Simulation summary

Calculations on CuRh₂SnTl₂ in #65 with r²SCAN yield a net magnetic moment of 0.00 μB/atom.